crystal  space group  system  functional  remark  result
amorphous Ta<sub>2</sub>O<sub>5</sub> surface with OH at an areal density of 4.7 nm⁻²  -  Ti atom (in C4H12N2Ti; bonded to 2 N, and to 3 O of the surface) of the adsorbed product of the step O-H* + O-Ti(NMe2)3* → (O)2Ti(NMe2)2* + HNMe2 (earlier: Ti(NMe2)4 binds at O-H and loses NMe2 as HNMe2), adsorption density 0.79 nm⁻²  PBEsol ΔSCF on r2SCAN+rVV10 geometries  not checked against measurements; one small patch, and a learned potential made the glass; the surface is metastable, as it has a lower form; the product may have lower forms; less sure for a transition metal in a compound  core-level Ti 2p3/2 binding-energy shift (relative to Ti bonded to 4 N in gaseous Ti(NMe2)4) 0.34 eV
monoclinic ZrO<sub>2</sub>  -  Si<sub>Zr</sub>-N<sub>O</sub> associate, ground-state structure at each charge state q  DD-r2SCAN  not checked against measurements  P<sub>min</sub> (q = -1, E<sub>F</sub> at VBM), lowest principal value of the elastic dipole tensor P<sub>ij</sub> (P > 0 for expansion) -3.8 eV; P<sub>2</sub> (principal elastic dipole components ordered P<sub>1</sub> ≤ P<sub>2</sub> ≤ P<sub>3</sub>, positive = expansive), q = -1, E<sub>F</sub> = E<sub>VBM</sub> 4.1 eV; highest principal component of the elastic dipole tensor, P<sub>max</sub> (charge state -1, Fermi level at the valence band maximum, positive for expansion of the host) 10.7 eV
cubic GaAs  -  interstitial Ag (Ag<sub>i</sub>) diffusion, path: the lowest for long-range travel, charge +1  r²SCAN  a rival form or path lies close; this method missed its lab check  ΔV<sub>m</sub> (> 0 if the migration barrier rises under compression) 3.8 Å³; biaxial strain sensitivity of the activation energy for migration, (001) plane, tension positive -20 meV/%; lower limit over orientations of the slope of hopping barrier versus tensile strain, uniaxial loading along [110] -24 meV/%; max. dE_m/dε over orientations (uniaxial stress ∥ [110], tensile ε > 0) 4 meV/%
rutile GeO<sub>2</sub>  P4<sub>2</sub>/mnm, tetragonal  point defect Au<sub>Ge</sub>, charge +1, atom: Ge with 6 O at 1.85 to 1.90 Å, 3.5 Å from the defect  r²SCAN  -  QTAIM atomic charge of Ge in the ground state 2.59 e; defect-induced change in the Bader charge on germanium 0.01 e
diamond cubic Si  -  Cr<sub>i</sub>-Zn<sub>Si</sub> associate, charge -1, spin 5/2, about C3v symmetry, nucleus: Zn with 4 Si at 2.28 to 2.45 Å and 1 Cr at 2.48 Å, part of the defect, 2.48 Å from the atom with the most spin  PBEsol on HSE06 geometries  the isotropic part lacks core polarization  ⁶⁷Zn isotropic hyperfine interaction A<sub>iso</sub> 0.84 MHz; ⁶⁷Zn anisotropic hyperfine constant b (A∥ = a + 2b) -0.11 MHz
quartz (SiO<sub>2</sub>)  P3<sub>2</sub>21, trigonal  point defect Ag<sub>Si</sub>, total spin moment of 1 μB in the 0 charge state and 0 μB in the -1 charge state  HSE  a lower electronic state was found; from an extrapolated curve; such barriers missed their lab check, and real ones can be far lower  height of the crossing point above the initial-state minimum in the configuration coordinate diagram, hole capture at q = -1 0.60 eV
the gas-phase reaction Ru(cyclo[CHCHCHCHN])(EtCp) + Si(CH3)(OSiH3)3 → Ru(cyclo[CHCHCHCHN])(CH3) + Si(OSiH3)3(cyclo[C(CH2CH3)CHCHCHCH])  -  second reactant: a molecular model of a methyl; surface modeled: a low-k organosilicate  ωB97M-V//ωB97X-D3(BJ)  not checked against measurements  enthalpy of the singlet transition state for step 1 of 2 relative to the separated reactants at 298 K 249.1 kJ/mol
clean NiSi(010) (Pnma setting, b the shortest axis)  -  Cl atom (bonded to Si of the surface; one of 2 alike) of intact adsorbed InCl3, adsorption density 0.89 nm⁻²  RPBE ΔSCF on r2SCAN+rVV10 geometries  not checked against measurements; the thin slab distorts; the surface is metastable, as it has a lower form; partly dissociated, with a bond stretched by over 18%; at best metastable, as a reacted form is lower  Cl 2p3/2 binding energy shift relative to Cl bonded to In in gas-phase InCl<sub>3</sub> (work function of the adsorbate-free surface added) -2.40 eV
bare monoclinic HfO2(001)  -  Ge atom (in GeH3; bonded to 3 H, and to O of the surface) of reacted GeH4 (split into GeH3 (on O) and H (on Hf)), coverage 0.95 per nm²  r2SCAN ΔSCF on r2SCAN+rVV10 geometries  its lab check passed, but had no case like this; the surface is metastable, as it has a lower form; a 3p hole stands in for the 3d one; other products may be lower  Ge 3d5/2 binding energy (referenced to the vacuum level of the adsorbate-free surface, calibrated to one measured line) 36.62 eV
La/V co-substituted Pca2₁ ZrO<sub>2</sub> (La on 3.12% of cation sites, V on 3.12% of cation sites)  -  cell and ions relaxed to zero stress, single Zr<sub>30</sub>LaVO<sub>64</sub> SQS cell  r2SCAN+rVV10  not checked against measurements  a-axis lattice constant 5.305 angstrom; lattice parameter b 5.075 angstrom; c lattice parameter 5.101 angstrom
cubic Y<sub>2</sub>O<sub>3</sub>  Ia-3, cubic  H<sub>i</sub>-Ge<sub>Y</sub> associate, ground-state structure at each charge state q  HSE  not checked against measurements  P<sub>min</sub> (q = +2, E<sub>F</sub> at VBM), lowest principal value of the elastic dipole tensor P<sub>ij</sub> (P > 0 for expansion) -8.2 eV; P<sub>2</sub> (principal elastic dipole components ordered P<sub>1</sub> ≤ P<sub>2</sub> ≤ P<sub>3</sub>, positive = expansive), q = +2, E<sub>F</sub> = E<sub>VBM</sub> -6.8 eV; highest principal component of the elastic dipole tensor, P<sub>max</sub> (charge state +2, Fermi level at the valence band maximum, positive for expansion of the host) -2.9 eV
C  Fd-3m, cubic  point defect Cd<sub>C</sub>, total spin moment of 3 μB in the +1 charge state and 2 μB in the 0 charge state  DD-r2SCAN  such values missed their lab check  emission linewidth at 0 K for electron capture by the +1 charge state 0.21 eV; photoluminescence linewidth at 0 K for recombination of a valence-band hole with the defect in charge state 0 0.21 eV
the reaction H2* → 2 H* on Al/Sc-terminated Al3Sc(111) precovered with 8.6 Cl per nm²  -  1.16 nm² cell  rev-vdW-DF2  not checked against measurements  Δ<sub>r</sub>E for separately adsorbed species -0.52 eV
*Al(CH<sub>2</sub>CHCH<sub>2</sub>)Cl<sub>2</sub> → *Al(CH<sub>2</sub>CHCH<sub>2</sub>)Cl + *Cl on Ni<sub>2</sub>Al<sub>3</sub>(10-11) (Al-terminated)  -  -  optB88-vdW//rev-vdW-DF2  this method puts whole depositions too far uphill  Δ<sub>r</sub>E for separately adsorbed species -0.37 eV
HfSiO4  I41/amd  La on Hf's site next to P on Si's site, charge -1, spin 1/2, about C1 symmetry, nucleus: O with 1 Si at 1.63 Å and 2 Hf at 2.11 to 2.26 Å, 3.21 Å from the atom with the most spin  r2SCAN on HSE06 geometries  this charge is never the stable one  ¹⁷O nuclear quadrupole coupling e²Qq/h -2.60 MHz; spin density integrated over the atom's Voronoi cell 0.025 electrons
amorphous indium-zinc oxide (2:1 In:Zn)  -  O atom (bonded to 2 In and 2 Zn; 3.08 Å from the defect) at an O vacancy (charge 0; the missing O was bonded to 3 In; nearest metals In at 1.6 Å, In at 2.0 Å, In at 2.1 Å, Zn at 3.6 Å and Zn at 3.6 Å)  r²SCAN  such values missed their lab check; a learned potential made the glass  ¹⁷O quadrupolar coupling constant C_Q -3.78 MHz; quadrupolar asymmetry 0.73
reaction Hacac* → acac* + H* on Al/Cu-terminated θ-CuAl2(101)  -  Hacac: acetylacetone (enol), acac: acetylacetonate  harmonic transition-state theory on r2SCAN+rVV10//rev-vdW-DF2  the same calculation in rev-vdW-DF2 missed its lab check on barriers  log10(k<sub>f</sub>/s⁻¹) at 200 °C 11.5; log10(k<sub>f</sub>/s⁻¹) at 300 °C 11.9; log10(k<sub>f</sub>/s⁻¹) at 400 °C 12.2; 300 °C reverse rate constant per site at unit coverages, log10(k/s⁻¹) 0.4; log10 of the reaction probability per gas-surface collision at 300 °C 0.0
In<sub>2</sub>O<sub>3</sub> in the amorphous phase  -  In atom (with a share of the trapped electrons; neighbours O at 2.07, 2.19 and 2.27 Å; nearest metal In at 3.05 Å; 4.07 Å from the defect) at interstitial H (charge -1; as a hydroxyl; nearest metals In at 2.6 Å, In at 2.7 Å, In at 2.8 Å, In at 2.8 Å and In at 2.9 Å)  LAK on r2SCAN geometries  such values missed their lab check, which had only other elements; a learned potential made the glass; metals trap two of the electrons, and in HSE06 such forms are almost never as stable as charge +1; includes a lasting rearrangement of the glass  ¹¹⁵In C_Q -343 MHz; quadrupolar asymmetry 0.52
pristine Au(111) surface  -  etch step CH3Cl(g) → CH3 (on 1 Au) + Cl (on 3 Au) (CH3Cl breaking its C-Cl bond), surface unit cell of 1.16 nm²  transition-state theory on r2SCAN+rVV10  not checked against measurements  log10 of the reaction rate per free site (s⁻¹) from the gas at 1 Torr and 25 °C -17.0; log10 of the reaction rate per free site (s⁻¹) from the gas at 1 Torr and 250 °C -8.5; log10 of the reaction rate per free site (s⁻¹) from the gas at 1 Torr and 600 °C -3.7; common logarithm of the elementary-step rate constant in s⁻¹ at 25 °C, referenced to the adsorbed state -13.6; common logarithm of the elementary-step rate constant in s⁻¹ at 250 °C, referenced to the adsorbed state -2.6; common logarithm of the elementary-step rate constant in s⁻¹ at 600 °C, referenced to the adsorbed state 3.4
amorphous InGaZnO4 (cooled at 3 K/ps)  -  O atom (bonded to 1 In, 1 Ga and 1 Zn; 3.00 Å from the defect) at an O vacancy holding one H (charge -1; as H on metal; the missing O was bonded to 1 In, 1 Ga and 2 Zn; nearest metals Zn at 1.3 Å, Ga at 1.9 Å, Zn at 1.9 Å, In at 2.6 Å and Ga at 3.2 Å)  r²SCAN  not checked against measurements; a learned potential made the glass; it may ionize in a larger cell; metals trap two of the electrons, and in HSE06 such forms are almost never as stable as charge +1; without the cell's charged background, about 0.2 eV higher per unit of positive charge; with the core hole its sign may differ  initial-state contribution to the O 1s binding energy shift from the average over O atoms in the defect-free film -0.58 eV; initial-state O 1s core-level shift (CLS) from the same atom's binding energy in the pristine structure -0.06 eV
gaseous PI3  -  name: phosphorus triiodide  G0W0@ωB97X-D3(BJ)//ωB97X-D3(BJ)  -  E<sub>B</sub> of occupied level 1 (numbered from the HOMO, degenerate levels grouped) 9.2 eV; E<sub>B</sub> of occupied level 2 (numbered from the HOMO, degenerate levels grouped) 9.5 eV; E<sub>B</sub> of occupied level 3 (numbered from the HOMO, degenerate levels grouped) 9.7 eV; E<sub>B</sub> of occupied level 4 (numbered from the HOMO, degenerate levels grouped) 10.6 eV; E<sub>B</sub> of occupied level 5 (numbered from the HOMO, degenerate levels grouped) 12.2 eV; E<sub>B</sub> of occupied level 6 (numbered from the HOMO, degenerate levels grouped) 13.0 eV
zincite (ZnO)  -  Mg<sub>Zn</sub>-Cu<sub>Zn</sub> associate, charge 0, spin 1/2, about C1 symmetry, nucleus: O with 3 Zn at 1.96 Å and 1 Cu at 2.04 Å, 2.04 Å from the atom with the most spin  HSE  -  smallest-magnitude principal value of the ¹⁷O hyperfine tensor 0.92 MHz; principal component of A(¹⁷O) with the second-largest magnitude 2.34 MHz; principal component of A(¹⁷O) with the largest absolute value -6.61 MHz; core-polarisation term of the isotropic ¹⁷O HFCC 1.94 MHz
zinc-blende SiGe  F-43m  Se on Si's site, an ordered alloy, charge +1, spin 1/2, about Td symmetry, nucleus: Ge with 4 Si at 2.40 Å, 6.6 Å from the atom with the most spin, mean of 12 alike  DD-PBE0 on HSE06 geometries  -  spin density integrated over the atom's Voronoi cell 0.001 electrons
an extra O atom in amorphous Cu50Ta50  -  in one cell, at the most stable site, with nearby atoms Ta 2.02, Ta 2.05, Ta 2.09, Ta 2.11 Å away, without zero-point energy  r²SCAN  not checked against measurements; a learned potential made the glass  energy of solution per solute atom at the most favorable site with respect to gas-phase triplet O<sub>2</sub> -4.08 eV